First-principles data

amorphous HfO2 with 6.7 OH per nm², TiCl4 adsorbed, 1.19 nm² cell by transition-state theory on rev-vdW-DF2//r2SCAN+rVV10 (remark: not checked against measurements; includes a surface proton's move; one patch of a glass that a learned potential made; the adsorbed molecule has a nearly broken bond) -> molecular desorption activation energy from the local Arrhenius slope at 250 °C 1.63 eV, decadic logarithm of the molecular desorption rate constant in s⁻¹ at 150 °C -1.1, decadic logarithm of the molecular desorption rate constant in s⁻¹ at 250 °C 2.6, decadic logarithm of the molecular desorption rate constant in s⁻¹ at 350 °C 5.1, decadic logarithm of the molecular desorption rate constant in s⁻¹ at 450 °C 6.9
OH-terminated amorphous SiO₂ (4.1 OH nm⁻²), GeCl4 adsorbed, cell footprint 1.45 nm² by transition-state theory on optB88-vdW//r2SCAN+rVV10 (remark: not checked against measurements; one patch of a glass that a learned potential made; the reference surface relaxed to a lower form; the slab has a lower form) -> molecular desorption activation energy from the local Arrhenius slope at 250 °C 0.70 eV, decadic logarithm of the molecular desorption rate constant in s⁻¹ at 150 °C 7.6, decadic logarithm of the molecular desorption rate constant in s⁻¹ at 250 °C 9.2, decadic logarithm of the molecular desorption rate constant in s⁻¹ at 350 °C 10.3, decadic logarithm of the molecular desorption rate constant in s⁻¹ at 450 °C 11.0